First-principles data

compound & space group & case & theory & remark & surface energy γ [J/m^2] \\
\hline
HoOs$_3$IrP$_{12}$ & R$\bar{3}$, rhombohedral & (02$\bar{2}$1) surface plane & DFT-r2SCAN & - & 1.49 \\
Pb$_4$Zr$_3$GeO$_{12}$ & R3m, rhombohedral & (0001) surface plane & DFT-r2SCAN & - & 0.82 \\
OsBeSi & Fdd2, orthorhombic & (101) surface plane & DFT-r2SCAN & may be polar & 2.78 \\
BaAg$_4$Al$_4$ & I422, tetragonal & (001) surface plane & DFT-r2SCAN & - & 0.83 \\
Y$_3$InN$_3$ & P4/mmm, tetragonal & (001) surface plane & DFT-r2SCAN & - & 0.39 \\
LiTi$_2$CO$_2$ & P$\bar{3}$m1, trigonal & (0001) surface plane & DFT-r2SCAN & - & 1.04 \\
TaNiRuB$_2$ & Imm2, orthorhombic & (125) surface plane, NM calculation & DFT-r2SCAN & - & 3.08 \\
Mg$_2$Ti$_3$AlB$_{12}$ & P6/mmm, hexagonal & (0001) surface plane & DFT-r2SCAN & - & 1.84 \\
Mg2WMoN4 & P-6m2 & (10-13) surface & DFT-r2SCAN & may be polar & 2.85 \\
Sc$_2$CuZn & Fm$\bar{3}$m, cubic & (110) surface plane & r2SCAN+rVV10 & - & 1.59 \\
TbYSe$_2$ & R$\bar{3}$m, rhombohedral & (10$\bar{1}$4) surface plane & DFT-r2SCAN & - & 0.48 \\
Cs$_2$CdGeTe$_4$ & Fddd, orthorhombic & (011) surface plane & r2SCAN+rVV10 & - & 0.16 \\
ZnIn$_2$Ga$_2$As$_4$Te & Cm, monoclinic & (010) surface plane & r2SCAN+rVV10 & - & 0.69 \\
NaNb3O5F6 & P6322 & (0001) surface & DFT-r2SCAN & may be polar & 0.67 \\
WTc$_3$ & P4$_2$/mmc, tetragonal & (100) surface plane & DFT-r2SCAN & - & 2.97 \\
CaSiTeO$_6$ & P$\bar{3}$1c, trigonal & (11$\bar{2}$4) surface plane & DFT-r2SCAN & - & 1.15 \\
NiAs-type MgS & - & (11$\bar{2}$4) surface plane & DFT-r2SCAN & - & 0.76 \\
TiSiO$_4$ & Cmmm, orthorhombic & (331) surface plane & DFT-r2SCAN & - & 1.09 \\
Mg$_5$Hg$_2$Ga & I4/mcm, tetragonal & (211) surface plane & DFT-r2SCAN & - & 0.72 \\
Ba$_2$SnSbO$_6$ & P4/mmm, tetragonal & (101) surface plane & r2SCAN+rVV10 & - & 1.01 \\
Ba2Ni2Cu & Cmce & (010) surface, no spin & DFT-r2SCAN & - & 0.21 \\
δ-Ni$_2$Si & - & (210) surface plane, NM calculation & DFT-r2SCAN & - & 1.88 \\
Cs4HgCdSn2 & P-1 & (100) surface & r2SCAN+rVV10 & - & 0.20 \\
PbTi$_3$O$_7$ & P2$_1$/m, monoclinic & (010) surface plane & DFT-r2SCAN & - & 0.77 \\